r2SCAN with HSE06 band edges gives a tungsten-for-hafnium substitution in zircon-type hafnium silicate (μ_i = μ_i(pure element) for every species) (remark: not checked against measurements) a ΔH_f (E_F = E_VBM + E_g/2) of 7.04 eV and a preferred defect charge q with the electron chemical potential at mid-gap of 1 e. r2SCAN with HSE06 band edges gives a lead-for-magnesium substitution in ordered Mg₀.₅Zn₀.₅O in Pmc2₁, No. 26 (ordered structure, atoms exchanged with the bulk elements) (remark: not checked against measurements) a ΔH_f (E_F = E_VBM + E_g/2) of 4.50 eV and a preferred defect charge q with the electron chemical potential at mid-gap of 1 e. rev-vdW-DF2 with HSE06 band edges gives a bromine-for-arsenic substitution in ordered AlSb₀.₅As₀.₅ in P-4m2, No. 115 (ordered structure, atoms exchanged with the bulk elements) (remark: not checked against measurements) a ΔH_f (E_F = E_VBM + E_g/2) of 1.17 eV and a preferred defect charge q with the electron chemical potential at mid-gap of 2 e. HSE06 hybrid DFT gives a scandium-for-antimony substitution in stibnite antimony trisulfide (substitutional on Wyckoff site 4c, surrounded by 5 sulfur atoms at a mean 2.70 Å, atoms taken from and returned to the pure elements) (remark: a hybrid suits this metal reservoir poorly; not checked against measurements) a ΔH_f (E_F = E_VBM + E_g/2) of -4.24 eV, a preferred defect charge q with the electron chemical potential at mid-gap of 0.00 e, an energy of formation for net charge +2 with the electron chemical potential at the VBM of -5.20 eV, an energy of formation for net charge 0 with the electron chemical potential at the VBM of -4.24 eV and an energy of formation for net charge -2 with the electron chemical potential at the VBM of -1.29 eV. HSE06 hybrid DFT predicts that interstitial O in GaAl3P4 in P-43m (an ordered alloy, with the pure elements as reservoirs) (remark: a lower state may be missing; not checked against measurements) has a ΔH_f (E_F = E_VBM + E_g/2) of -1.63 eV, a preferred defect charge q with the electron chemical potential at mid-gap of 0.00 e, an energy of formation for net charge 0 with the electron chemical potential at the VBM of -1.63 eV and an energy of formation for net charge -2 with the electron chemical potential at the VBM of 1.72 eV. HSE06 hybrid DFT gives W on Al's site in InAl3As4 in P-43m (an ordered alloy, with the pure elements as reservoirs) (remark: a hybrid suits this metal reservoir poorly; not checked against measurements) a ΔH_f (E_F = E_VBM + E_g/2) of 4.04 eV, a preferred defect charge q with the electron chemical potential at mid-gap of 1 e, an energy of formation for net charge +2 with the electron chemical potential at the VBM of 2.95 eV, an energy of formation for net charge +1 with the electron chemical potential at the VBM of 2.97 eV, an energy of formation for net charge 0 with the electron chemical potential at the VBM of 4.11 eV and an energy of formation for net charge -1 with the electron chemical potential at the VBM of 5.89 eV. HSE06 hybrid DFT gives Ge on As's site in Ga7AlAs8 in F-43m (an ordered alloy, on the 16e site with 4 Ga neighbours at a mean 2.46 Å, with the pure elements as reservoirs) (remark: not checked against measurements) a ΔH_f (E_F = E_VBM + E_g/2) of 1.16 eV, a preferred defect charge q with the electron chemical potential at mid-gap of -1 e, an energy of formation for net charge 0 with the electron chemical potential at the VBM of 1.73 eV and an energy of formation for net charge -1 with the electron chemical potential at the VBM of 1.91 eV. HSE06 hybrid DFT predicts that Pb on Al's site in GaAlSb2 in P-4m2 (an ordered alloy, with the pure elements as reservoirs) (remark: not checked against measurements) has a ΔH_f (E_F = E_VBM + E_g/2) of 1.34 eV, a preferred defect charge q with the electron chemical potential at mid-gap of 1 e, an energy of formation for net charge +1 with the electron chemical potential at the VBM of 0.79 eV and an energy of formation for net charge 0 with the electron chemical potential at the VBM of 1.78 eV. r2SCAN+rVV10 with HSE06 band edges gives a zinc-for-germanium substitution in ordered GeSe₀.₇₅S₀.₂₅ in P-1, No. 2 (ordered alloy phase, 2i site with 1 S and 2 Se in the first coordination shell, ⟨d⟩ = 2.53 Å, atoms exchanged with pure-element reservoirs) (remark: not checked against measurements) a ΔH_f (E_F = E_VBM + E_g/2) of -0.43 eV and a preferred defect charge q with the electron chemical potential at mid-gap of 0.00 e. HSE06 hybrid DFT predicts that a beryllium-for-gallium substitution in zinc-blende gallium phosphide in F-43m, No. 216 (μ_i = μ_i(pure element) for every species) (remark: not checked against measurements) has a ΔH_f (E_F = E_VBM + E_g/2) of 0.16 eV, a preferred defect charge q with the electron chemical potential at mid-gap of -1 e and an energy of formation for net charge -1 with the electron chemical potential at the VBM of 1.29 eV. r2SCAN with HSE06 band edges gives Pd on Hf's site in HfZrO4 in Cmmm (with the pure elements as reservoirs) (remark: not checked against measurements) a ΔH_f (E_F = E_VBM + E_g/2) of 10.24 eV and a preferred defect charge q with the electron chemical potential at mid-gap of -2 e. rev-vdW-DF2 with HSE06 band edges gives the lithium interstitial in galena (lead sulfide) in Fm-3m, No. 225 (μ_i = μ_i(pure element) for every species) (remark: a lower state may be missing; not checked against measurements) a ΔH_f (E_F = E_VBM + E_g/2) of -0.72 eV and a preferred defect charge q with the electron chemical potential at mid-gap of 1 e.